Calculated properties

LAK on r2SCAN geometries run on amorphous InGaZnO₄, Zn atom (bonded to 4 O; 2.48 Å from the defect) at interstitial H (charge -1; as a hydroxyl; nearest metals Zn at 2.5 Å, Ga at 2.6 Å, Ga at 2.6 Å, Zn at 2.7 Å and In at 3.0 Å) (remark: such values missed their lab check; a learned potential made the glass; it may ionize in a larger cell; metals trap two of the electrons, and in HSE06 such forms are almost never as stable as charge +1; includes a lasting rearrangement of the glass) finished: ⁶⁷Zn NMR quadrupolar coupling parameter C_Q = 19.6 MHz